Simulation summary

R-3m RbDyO2(0001) on Fd-3m Si(110), fit 4 was studied in r2SCAN+rVV10, where its work of separation per unit area equals 0.409 J/m2, its closest atomic contact across the interface equals 3.62 Å and its interface dipole (ID) equals -3.60 eV. Within r2SCAN+rVV10, the V3B2(100)/PdSe2(001) interface is found to have a closest atomic contact across the interface of 2.02 Å and an interface dipole (ID) of -1.39 eV.